First-principles data

When the 197Au Mössbauer parameters of AlAuSrBa (R3m) is calculated with r2SCAN+rVV10, the quadrupole splitting (Au) is 2.94 mm/s, the field gradient Vzz (Au) is 27.7 ×10²¹ V/m² and the field gradient's asymmetry (Au) is 0.00.

We ran r2SCAN on the 193Ir Mössbauer spectrum of CaLaIr4Si4 (P4/mmm) and found that its quadrupole splitting (Ir) is 0.21 mm/s.

We ran r2SCAN on the 197Au Mössbauer parameters of RbAuI₄O₁₂ (C2) and found that its quadrupole splitting (Au) is 1.43 mm/s, its field gradient Vzz (Au) is 13.4 ×10²¹ V/m² and its field gradient's asymmetry (Au) is 0.18.

We ran r2SCAN+rVV10 on the 197Au Mössbauer spectrum of NiAu2F8 (C2) and found that its quadrupole splitting (Au) is -2.99 mm/s, its field gradient Vzz (Au) is -27.8 ×10²¹ V/m² and its field gradient's asymmetry (Au) is 0.27.

We ran r2SCAN+rVV10 on the 197Au Mössbauer parameters of AuK₅P₂ (P6₃/mmc) and found that its quadrupole splitting (Au) is -6.77 mm/s, its field gradient Vzz (Au) is -63.8 ×10²¹ V/m² and its field gradient's asymmetry (Au) is 0.00.

When the 197Au Mössbauer spectrum of Y4Pd3Au (Pmm2) is calculated with r2SCAN, the quadrupole splitting (Au) is -2.10 mm/s, the field gradient Vzz (Au) is -18.0 ×10²¹ V/m² and the field gradient's asymmetry (Au) is 0.78.

When the 193Ir Mössbauer spectrum of YScIr2 (Cmmm) is calculated with r2SCAN, the quadrupole splitting (Ir) is 1.22 mm/s, the field gradient Vzz (Ir) is 7.71 ×10²¹ V/m² and the field gradient's asymmetry (Ir) is 0.38.

When the 197Au Mössbauer spectrum of Zr4AuAlN2 (P-6m2) is calculated with r2SCAN, the quadrupole splitting (Au) is -5.43 mm/s, the field gradient Vzz (Au) is -51.2 ×10²¹ V/m² and the field gradient's asymmetry (Au) is 0.00.